HSE06 + spin-orbit coupling predicts that n-type conduction in Ag2CdSnTe2Se2 in Fmm2 has a Seebeck coefficient (1e+18 cm⁻³ doping, 900 K) of -168 μV K⁻¹, a Seebeck coefficient (1e+19 cm⁻³ doping, 900 K) of -178 μV K⁻¹ and a Seebeck coefficient (1e+20 cm⁻³ doping, 900 K) of -108 μV K⁻¹.
r2SCAN + spin-orbit coupling predicts that p-type conduction in aluminium tetraoxycarbide (Al4CO4) in Cmc21 (remark: The holes are so heavy that they may hop rather than move in bands, which the calculation assumes) has a Seebeck coefficient (1e+18 cm⁻³ doping, 900 K) of 885 μV K⁻¹, a Seebeck coefficient (1e+19 cm⁻³ doping, 900 K) of 686 μV K⁻¹, a Seebeck coefficient (1e+20 cm⁻³ doping, 900 K) of 488 μV K⁻¹ and a Seebeck coefficient (1e+21 cm⁻³ doping, 900 K) of 289 μV K⁻¹.
r2SCAN + spin-orbit coupling predicts that holes in YInO3 in P63cm has a Seebeck coefficient (1e+18 cm⁻³ doping, 900 K) of 838 μV K⁻¹, a Seebeck coefficient (1e+19 cm⁻³ doping, 900 K) of 640 μV K⁻¹, a Seebeck coefficient (1e+20 cm⁻³ doping, 900 K) of 441 μV K⁻¹ and a Seebeck coefficient (1e+21 cm⁻³ doping, 900 K) of 243 μV K⁻¹.
r2SCAN + spin-orbit coupling predicts that n-type conduction in PbZr3O8 in I-42m has a Seebeck coefficient (1e+18 cm⁻³ doping, 900 K) of -653 μV K⁻¹, a Seebeck coefficient (1e+19 cm⁻³ doping, 900 K) of -455 μV K⁻¹, a Seebeck coefficient (1e+20 cm⁻³ doping, 900 K) of -264 μV K⁻¹ and a Seebeck coefficient (1e+21 cm⁻³ doping, 900 K) of -119 μV K⁻¹.
HSE06 gives p-type conduction in barium pentatitanate (BaTi5O11) in P21/c a Seebeck coefficient (1e+18 cm⁻³ doping, 900 K) of 779 μV K⁻¹, a Seebeck coefficient (1e+19 cm⁻³ doping, 900 K) of 581 μV K⁻¹, a Seebeck coefficient (1e+20 cm⁻³ doping, 900 K) of 383 μV K⁻¹ and a Seebeck coefficient (1e+21 cm⁻³ doping, 900 K) of 189 μV K⁻¹.
HSE06 + spin-orbit coupling predicts that electrons in Pb4TiO6 in Cc has a Seebeck coefficient (1e+18 cm⁻³ doping, 900 K) of -678 μV K⁻¹, a Seebeck coefficient (1e+19 cm⁻³ doping, 900 K) of -479 μV K⁻¹, a Seebeck coefficient (1e+20 cm⁻³ doping, 900 K) of -282 μV K⁻¹ and a Seebeck coefficient (1e+21 cm⁻³ doping, 900 K) of -92 μV K⁻¹.
r2SCAN + spin-orbit coupling gives p-type conduction in K3Rh(C2O4)2Cl2·4H2O in C2/m (remark: The holes are so heavy that they may hop rather than move in bands, which the calculation assumes) a Seebeck coefficient (1e+18 cm⁻³ doping, 900 K) of 807 μV K⁻¹, a Seebeck coefficient (1e+19 cm⁻³ doping, 900 K) of 608 μV K⁻¹, a Seebeck coefficient (1e+20 cm⁻³ doping, 900 K) of 410 μV K⁻¹ and a Seebeck coefficient (1e+21 cm⁻³ doping, 900 K) of 215 μV K⁻¹.
HSE06 + spin-orbit coupling gives n-type conduction in La2Ti4O11 in C2/c (remark: The electrons are so heavy that they may hop rather than move in bands, which the calculation assumes) a Seebeck coefficient (1e+18 cm⁻³ doping, 900 K) of -800 μV K⁻¹, a Seebeck coefficient (1e+19 cm⁻³ doping, 900 K) of -602 μV K⁻¹, a Seebeck coefficient (1e+20 cm⁻³ doping, 900 K) of -404 μV K⁻¹ and a Seebeck coefficient (1e+21 cm⁻³ doping, 900 K) of -204 μV K⁻¹.
HSE06 + spin-orbit coupling gives electrons in Sr2SnF8 in C2/m a Seebeck coefficient (1e+18 cm⁻³ doping, 900 K) of -597 μV K⁻¹, a Seebeck coefficient (1e+19 cm⁻³ doping, 900 K) of -400 μV K⁻¹, a Seebeck coefficient (1e+20 cm⁻³ doping, 900 K) of -210 μV K⁻¹ and a Seebeck coefficient (1e+21 cm⁻³ doping, 900 K) of -66 μV K⁻¹.
HSE06 + spin-orbit coupling predicts that p-type conduction in Ca2WO5 in P21/c has a Seebeck coefficient (1e+18 cm⁻³ doping, 900 K) of 810 μV K⁻¹, a Seebeck coefficient (1e+19 cm⁻³ doping, 900 K) of 612 μV K⁻¹, a Seebeck coefficient (1e+20 cm⁻³ doping, 900 K) of 414 μV K⁻¹ and a Seebeck coefficient (1e+21 cm⁻³ doping, 900 K) of 222 μV K⁻¹.
r2SCAN + spin-orbit coupling gives n-type conduction in CaZnAs in C2/m (remark: The undoped crystal's own electrons and holes change the coefficient by 10 μV/K or more up to 10¹⁸ per cm³ at 600 K and up to 10¹⁹ at 900 K, and the second set's often at heavier doping and lower temperature too. Those values hang on the gap, and on giving electrons and holes the same relaxation time. r2SCAN usually makes a gap too narrow. HSE06 gives these bands a gap of 0.77 eV) a Seebeck coefficient (1e+18 cm⁻³ doping, 900 K) of -116 μV K⁻¹, a Seebeck coefficient (1e+19 cm⁻³ doping, 900 K) of -409 μV K⁻¹, a Seebeck coefficient (1e+20 cm⁻³ doping, 900 K) of -285 μV K⁻¹ and a Seebeck coefficient (1e+21 cm⁻³ doping, 900 K) of -158 μV K⁻¹.
r2SCAN + spin-orbit coupling gives p-type conduction in La5AgSe8 in I-4 a Seebeck coefficient (1e+18 cm⁻³ doping, 900 K) of 716 μV K⁻¹, a Seebeck coefficient (1e+19 cm⁻³ doping, 900 K) of 518 μV K⁻¹, a Seebeck coefficient (1e+20 cm⁻³ doping, 900 K) of 319 μV K⁻¹ and a Seebeck coefficient (1e+21 cm⁻³ doping, 900 K) of 122 μV K⁻¹.
r2SCAN + spin-orbit coupling gives p-type conduction in BaIn2P2 in P21/m (remark: The undoped crystal's own electrons and holes change the coefficient by 10 μV/K or more up to 10¹⁹ per cm³ at 900 K, and the second set's often at heavier doping and lower temperature too. Those values hang on the gap, and on giving electrons and holes the same relaxation time. r2SCAN usually makes a gap too narrow. HSE06 gives these bands a gap of 0.96 eV) a Seebeck coefficient (1e+18 cm⁻³ doping, 900 K) of 104 μV K⁻¹, a Seebeck coefficient (1e+19 cm⁻³ doping, 900 K) of 407 μV K⁻¹, a Seebeck coefficient (1e+20 cm⁻³ doping, 900 K) of 233 μV K⁻¹ and a Seebeck coefficient (1e+21 cm⁻³ doping, 900 K) of 68 μV K⁻¹.
r2SCAN + spin-orbit coupling gives n-type conduction in ZnH2Se2O8 in P21/c a Seebeck coefficient (1e+18 cm⁻³ doping, 900 K) of -559 μV K⁻¹, a Seebeck coefficient (1e+19 cm⁻³ doping, 900 K) of -362 μV K⁻¹ and a Seebeck coefficient (1e+20 cm⁻³ doping, 900 K) of -177 μV K⁻¹.
r2SCAN + spin-orbit coupling predicts that n-type conduction in hafnium carbodiimide (Hf(CN2)2) in Pbcn has a Seebeck coefficient (1e+18 cm⁻³ doping, 900 K) of -745 μV K⁻¹, a Seebeck coefficient (1e+19 cm⁻³ doping, 900 K) of -547 μV K⁻¹, a Seebeck coefficient (1e+20 cm⁻³ doping, 900 K) of -352 μV K⁻¹ and a Seebeck coefficient (1e+21 cm⁻³ doping, 900 K) of -171 μV K⁻¹.
HSE06 + spin-orbit coupling gives electrons in Ba2PN3 in P-1 a Seebeck coefficient (1e+18 cm⁻³ doping, 900 K) of -695 μV K⁻¹, a Seebeck coefficient (1e+19 cm⁻³ doping, 900 K) of -497 μV K⁻¹, a Seebeck coefficient (1e+20 cm⁻³ doping, 900 K) of -302 μV K⁻¹ and a Seebeck coefficient (1e+21 cm⁻³ doping, 900 K) of -133 μV K⁻¹.